crystal  system  theory  remark  energy change on ligand uptake [eV]
(100) surface of HfF<sub>4</sub> with one extra HfF<sub>4</sub> unit  reaction HfH* + F* + H2(g) → HfH2* + HF(g) at the added Hf atom (originally bonded to 6 F), 1.52 nm² surface cell  ωB97M-V//r2SCAN+rVV10  not checked against measurements  2.08
fivefold site on the (100) surface of ScF<sub>3</sub>  reaction Sc* + NMe3(g) → Sc(NMe3)* at a top Sc atom (originally bonded to 5 F), 1.62 nm² surface cell  RPBE//r2SCAN+rVV10  not checked against measurements; includes a rearrangement of the surface  -0.54
α-AlF3(01-12) at its sixfold site  reaction Al(C2H5)* + F* + C2H6(g) → Al(C2H5)2* + HF(g) at a top Al atom (originally bonded to 6 F), 1.92 nm² cell  rev-vdW-DF2//r2SCAN+rVV10  not checked against measurements; a state may be metastable  3.29
F-covered monoclinic ZrO<sub>2</sub>(-111), 18.0 F atoms/nm²  reaction ZrH2* + F* + H2(g) → ZrH3* + HF(g) at a top Zr atom (originally bonded to 6 F; already out on the surface, 6.4 Å from its lattice site), on a reconstructed surface, cell area 1.33 nm²  HSE06-D3(BJ)//r2SCAN+rVV10  not checked against measurements; includes a rearrangement of the surface; the surface has many rebuilt forms, and lower ones may exist; the surface is metastable, as it has a lower form  1.39